DFT results

- CsCu2Br3 (Cmcm): r²SCAN+rVV10 formation energy per atom -0.93 eV atom⁻¹